GGA-PBEsol run on MoRu2Ni2 (I4mm), (110) surface, 5.5 Å film finished: surface formation energy = 2.89 J/m^2